Q: What does TASK on r2SCAN+rVV10 geometries give for Ta-substituted 2H-MoSe₂ (P63/mmc, 4.17% of Mo replaced, N_Ta = 6.7×10²⁰ cm⁻³) (layered bulk crystal, periodic neutral dopants, pristine r2SCAN+rVV10 cell, no SOC) (remark: the same calculation in HSE06 missed its lab check; the sampled k-points may miss some valleys)?
A: The m*_opt (undoped host + jellium, same hole concentration) is 0.951 m_e and the unscreened plasma energy of the pristine host with as many holes and a uniform compensating background charge is 0.988 eV.